* TaO(AsO₄) in Pca2₁: r²SCAN calculated density 5.29 g/cm³, energy relative to competing phases -58 meV atom⁻¹, cohesive energy 5.80 eV atom⁻¹
* Si: silicon with 1 C, 1 F and 1 H added, and 3 Si removed, in charge state −1, structure c1e976: our DFT code (PBEsol) ΔE vs. initial structure -0.68 eV
* (2/3 CN + 1/3 As)/3C-SiC(111) (Si face, ε = −2%): VASP (PBE) grafting energy (ΔE_graft) 0.585 eV per site, surface ionization potential 9.43 eV, electron affinity (E_vac − E_C) 8.22 eV
* PdPtBe₂ in Fm3̄m: GGA-PBE formation enthalpy -0.68 eV atom⁻¹
* Ge: germanium with 2 N and 1 Si added, in charge state +2, structure 010c96: our DFT code (PBEsol) ΔE vs. initial structure -0.66 eV
* K₅Ru₄Zn₂As₆ in I4/mmm, (001)-oriented surface: r2SCAN+rVV10 surface energy γ 0.17 J m-2
* SrNb₂CN₂ in P3̄m1: GGA-PBE magnetic moment 0.00 μ_B/atom
* SiTe in R3m: optB88-vdW volume 26.4 Å³/atom
* V₂Mo₂O₁₁ in P1̄: HSE computed E_g (direct) 2.65 eV
* crystal of silicon grown at 1200 °C with gallium impurities at a density of 10^19.7 cm⁻³: VASP (PBEsol with hybrid band edges) decimal logarithm of the hole number density per cubic centimetre 19.70, acceptor energy level 0.0431 eV, supersaturation of the dopant -0.190 eV
* FeHf₂Te₂ in R3m: r2SCAN+rVV10 volume 24.5 Å³/atom
* SrMgOsO₆ in P3̄1c: r2SCAN+rVV10 formation enthalpy -2.00 eV atom⁻¹
* SrThSc2Si2 in I4mm: GGA-PBEsol formation enthalpy -0.47 eV atom⁻¹
* Cu2(fumarate)(fumarate)(difluoropyrazine): our DFT code (rVV10) binding energy E_b of adsorbed CF₄ 27.6 kJ/mol, binding energy E_b of adsorbed NF₃ 24.2 kJ/mol, calculated density 0.992 g/cm³, maximum diameter of a sphere that can diffuse through 5.3 angstrom
* ThSi₂ in I4₁/amd, (112)-oriented surface: r2SCAN+rVV10 electron work function 3.89 eV
* In₃Te₄ in R3̄m: r2SCAN+rVV10 formation enthalpy -0.40 eV atom⁻¹